- anatase-type TiO$_2$ with Ti-site co-doping by 1 In and 1 V per 8 formula units, minimum-energy configuration among those examined, at zero applied stress: r2SCAN+rVV10 (remark: this method missed its lab check; these methods wrongly put other TiO2 phases below rutile) ΔE vs. rutile 34.7 meV per formula unit
- cell of 8 TiO$_2$ units in the α-PbO$_2$ structure with 2 Ti exchanged for Ga and 2 O for Cl, minimum-energy configuration among those examined, at zero applied stress: HSE06 on r2SCAN+rVV10 geometries (remark: the same calculation in r2SCAN+rVV10 missed its lab check; the α-PbO2-type cell is partly reconstructed; these methods wrongly put other TiO2 phases below rutile; the α-PbO2-type cell's phonons weren't tested) ΔE vs. rutile 37.8 meV per formula unit
- α-PbO2-type TiO2 with 4 Hf for Ti in 8 formula units, one quasi-random cell, stress-free: r2SCAN+rVV10 (remark: this method missed its lab check; these methods wrongly put other TiO2 phases below rutile; the α-PbO2-type cell's phonons weren't tested) ΔE vs. rutile -66.9 meV per formula unit
- α-PbO$_2$-structured TiO$_2$ with 4 Sc_Ti and 4 Ta_Ti substitutions in 8 formula units, minimum-energy configuration among those examined, at zero applied stress: r2SCAN+rVV10 (remark: this method missed its lab check; these methods wrongly put other TiO2 phases below rutile; the α-PbO2-type cell's phonons weren't tested) ΔE vs. rutile -59.9 meV per formula unit
- α-PbO$_2$-structured TiO$_2$ with 1 Ba_Ti and 2 Ta_Ti substitutions in 8 formula units, minimum-energy configuration among those examined, at zero applied stress: r2SCAN+rVV10 (remark: this method missed its lab check; the rutile cell is probably only metastable; the rutile cell is partly reconstructed; the α-PbO2-type cell is partly reconstructed; these methods wrongly put other TiO2 phases below rutile; the α-PbO2-type cell's phonons weren't tested) ΔE vs. rutile -128.0 meV per formula unit
- α-PbO2-type TiO2 with 1 Pb for Ti and 1 O vacancy in 12 formula units, lowest arrangement found, stress-free: HSE06 on r2SCAN+rVV10 geometries (remark: the same calculation in r2SCAN+rVV10 missed its lab check; the rutile cell is partly reconstructed; the rutile cell can't hold a distortion that may lower it; the α-PbO2-type cell is partly reconstructed; these methods wrongly put other TiO2 phases below rutile; the α-PbO2-type cell's phonons weren't tested) ΔE vs. rutile -29.1 meV per formula unit
- anatase TiO$_2$ with 4 Ti replaced by Si in a supercell of 8 formula units, single quasi-random supercell, zero stress: r2SCAN+rVV10 (remark: this method missed its lab check; these methods wrongly put other TiO2 phases below rutile) ΔE vs. rutile 68.6 meV per formula unit
- anatase TiO$_2$ with 1 Ti replaced by Hf in a supercell of 8 formula units, relaxed to zero stress: GGA-PBEsol (remark: the same calculation in r2SCAN+rVV10 missed its lab check; these methods wrongly put other TiO2 phases below rutile) ΔE vs. rutile -62.9 meV per formula unit
- brookite-type TiO$_2$ in which tellurium replaces 3 of the titanium atoms in 8 formula units, single quasi-random supercell, zero stress: r2SCAN+rVV10 (remark: this method missed its lab check; these methods wrongly put other TiO2 phases below rutile; the brookite cell's phonons weren't tested) ΔE vs. rutile -112.8 meV per formula unit
- anatase TiO2 with 2 Y for Ti and 2 Cl for O in 8 formula units, lowest arrangement found, stress-free: r2SCAN+rVV10 (remark: this method missed its lab check; functionals give different forms of the anatase cell; these methods wrongly put other TiO2 phases below rutile) ΔE vs. rutile 22.6 meV per formula unit
- anatase TiO2 with 2 Ce for Ti in 8 formula units, one quasi-random cell, stress-free: GGA-PBEsol (remark: the same calculation in r2SCAN+rVV10 missed its lab check; the rutile cell is partly reconstructed; the anatase cell is partly reconstructed; these methods wrongly put other TiO2 phases below rutile) ΔE vs. rutile -140.0 meV per formula unit
- TiO$_2$ in the α-PbO$_2$ structure with 1 Ti replaced by Hf in a cell of 16 formula units, relaxed to zero stress: r2SCAN+rVV10 (remark: this method missed its lab check; these methods wrongly put other TiO2 phases below rutile; the α-PbO2-type cell's phonons weren't tested) ΔE vs. rutile -33.6 meV per formula unit
- anatase-type TiO$_2$ containing 2 interstitial H and 1 Ti-site Ba for every 8 formula units, minimum-energy configuration among those examined, at zero applied stress: GGA-PBEsol (remark: the same calculation in r2SCAN+rVV10 missed its lab check; the rutile cell is partly reconstructed; these methods wrongly put other TiO2 phases below rutile) ΔE vs. rutile -106.5 meV per formula unit
- Ba-doped anatase TiO$_2$ with 1 Ba substituting for Ti and 1 oxygen vacancy per 16 formula units, minimum-energy configuration among those examined, at zero applied stress: r2SCAN+rVV10 (remark: this method missed its lab check; the rutile cell is partly reconstructed; the rutile cell can't hold a distortion that may lower it; the anatase cell is partly reconstructed; these methods wrongly put other TiO2 phases below rutile) ΔE vs. rutile -1.8 meV per formula unit
- Ga-doped α-PbO$_2$-type TiO$_2$ (2 Ga_Ti + 1 V_O per 16 f.u.), minimum-energy configuration among those examined, at zero applied stress: DFT-LDA (remark: the same calculation in r2SCAN+rVV10 missed its lab check; these methods wrongly put other TiO2 phases below rutile; the α-PbO2-type cell's phonons weren't tested) ΔE vs. rutile 4.8 meV per formula unit
- Al-doped α-PbO$_2$-type TiO$_2$ (2 Al_Ti + 1 V_O per 8 f.u.), single quasi-random supercell, zero stress: DFT-LDA (remark: the same calculation in r2SCAN+rVV10 missed its lab check; these methods wrongly put other TiO2 phases below rutile; the α-PbO2-type cell's phonons weren't tested) ΔE vs. rutile 4.2 meV per formula unit
- brookite-type TiO$_2$ in which cerium replaces 1 of the titanium atoms in 8 formula units, relaxed to zero stress: r2SCAN+rVV10 (remark: this method missed its lab check; these methods wrongly put other TiO2 phases below rutile; the brookite cell's phonons weren't tested) ΔE vs. rutile -45.8 meV per formula unit
- F-doped anatase TiO$_2$ with 4 F substituting for O and 1 titanium vacancy per 16 formula units, minimum-energy configuration among those examined, at zero applied stress: GGA-PBEsol (remark: the same calculation in r2SCAN+rVV10 missed its lab check; these methods wrongly put other TiO2 phases below rutile) ΔE vs. rutile -41.5 meV per formula unit
- anatase TiO$_2$ co-doped with 1 Bi on Ti and 1 F on O sites per 8 formula units, minimum-energy configuration among those examined, at zero applied stress: GGA-PBEsol (remark: the same calculation in r2SCAN+rVV10 missed its lab check; these methods wrongly put other TiO2 phases below rutile) ΔE vs. rutile -76.2 meV per formula unit
- cell of 8 TiO$_2$ units in the α-PbO$_2$ structure with 1 Ti exchanged for Ba and 2 O for F, minimum-energy configuration among those examined, at zero applied stress: r2SCAN+rVV10 (remark: this method missed its lab check; the rutile cell is partly reconstructed; the α-PbO2-type cell is partly reconstructed; these methods wrongly put other TiO2 phases below rutile; the α-PbO2-type cell's phonons weren't tested) ΔE vs. rutile -59.9 meV per formula unit
- anatase TiO$_2$ co-doped with 1 Y on Ti and 1 F on O sites per 8 formula units, minimum-energy configuration among those examined, at zero applied stress: HSE06 on r2SCAN+rVV10 geometries (remark: the same calculation in r2SCAN+rVV10 missed its lab check; these methods wrongly put other TiO2 phases below rutile) ΔE vs. rutile -109.9 meV per formula unit
- brookite-type TiO$_2$ in which tin replaces 3 of the titanium atoms in 8 formula units, single quasi-random supercell, zero stress: HSE06 on r2SCAN+rVV10 geometries (remark: the same calculation in r2SCAN+rVV10 missed its lab check; these methods wrongly put other TiO2 phases below rutile; the brookite cell's phonons weren't tested) ΔE vs. rutile 27.4 meV per formula unit
- α-PbO2-type TiO2 with 1 Mg for Ti and 1 O vacancy in 8 formula units, lowest arrangement found, stress-free: GGA-PBEsol (remark: the same calculation in r2SCAN+rVV10 missed its lab check; these methods wrongly put other TiO2 phases below rutile; the α-PbO2-type cell's phonons weren't tested) ΔE vs. rutile 7.4 meV per formula unit
- α-PbO2-type TiO2 with 1 Mg for Ti and 1 O vacancy in 12 formula units, lowest arrangement found, stress-free: GGA-PBEsol (remark: the same calculation in r2SCAN+rVV10 missed its lab check; these methods wrongly put other TiO2 phases below rutile; the α-PbO2-type cell's phonons weren't tested) ΔE vs. rutile -4.5 meV per formula unit
- anatase-type TiO$_2$ with Ti-site co-doping by 2 La and 1 Mo per 8 formula units, minimum-energy configuration among those examined, at zero applied stress: r2SCAN+rVV10 (remark: this method missed its lab check; the rutile cell is partly reconstructed; the anatase cell is probably only metastable; the anatase cell is partly reconstructed; these methods wrongly put other TiO2 phases below rutile) ΔE vs. rutile -135.0 meV per formula unit
- cell of 8 TiO$_2$ units in the α-PbO$_2$ structure with 1 Ti exchanged for Er and 1 O for F, minimum-energy configuration among those examined, at zero applied stress: DFT-LDA (remark: the same calculation in r2SCAN+rVV10 missed its lab check; these methods wrongly put other TiO2 phases below rutile; the α-PbO2-type cell's phonons weren't tested) ΔE vs. rutile -48.3 meV per formula unit
- α-PbO$_2$-structured TiO$_2$ with 2 La_Ti and 1 W_Ti substitutions in 8 formula units, minimum-energy configuration among those examined, at zero applied stress: GGA-PBEsol (remark: the same calculation in r2SCAN+rVV10 missed its lab check; the rutile cell is partly reconstructed; the α-PbO2-type cell is partly reconstructed; these methods wrongly put other TiO2 phases below rutile; the α-PbO2-type cell's phonons weren't tested) ΔE vs. rutile -210.6 meV per formula unit
- anatase TiO$_2$ co-doped with 1 Ca on Ti and 2 F on O sites per 8 formula units, minimum-energy configuration among those examined, at zero applied stress: GGA-PBEsol (remark: the same calculation in r2SCAN+rVV10 missed its lab check; these methods wrongly put other TiO2 phases below rutile) ΔE vs. rutile -79.1 meV per formula unit
- Sc-doped α-PbO$_2$-type TiO$_2$ (2 Sc_Ti + 1 V_O per 12 f.u.), minimum-energy configuration among those examined, at zero applied stress: GGA-PBEsol (remark: the same calculation in r2SCAN+rVV10 missed its lab check; the rutile cell can't hold a distortion that may lower it; these methods wrongly put other TiO2 phases below rutile; the α-PbO2-type cell's phonons weren't tested) ΔE vs. rutile -24.2 meV per formula unit
- anatase-type TiO$_2$ with Ti-site co-doping by 1 Y and 1 Ta per 16 formula units, minimum-energy configuration among those examined, at zero applied stress: DFT-LDA (remark: the same calculation in r2SCAN+rVV10 missed its lab check; the rutile cell can't hold a distortion that may lower it; these methods wrongly put other TiO2 phases below rutile) ΔE vs. rutile -21.8 meV per formula unit
- Al-substituted TiO$_2$ in the brookite phase (2 Al replacing Ti, 1 O vacancy, 16-f.u. cell), single quasi-random supercell, zero stress: HSE06 on r2SCAN+rVV10 geometries (remark: the same calculation in r2SCAN+rVV10 missed its lab check; these methods wrongly put other TiO2 phases below rutile; the brookite cell's phonons weren't tested) ΔE vs. rutile -35.9 meV per formula unit
- anatase TiO2 with 2 Al for Ti and 1 Mo for Ti in 8 formula units, lowest arrangement found, stress-free: GGA-PBEsol (remark: the same calculation in r2SCAN+rVV10 missed its lab check; these methods wrongly put other TiO2 phases below rutile) ΔE vs. rutile -37.1 meV per formula unit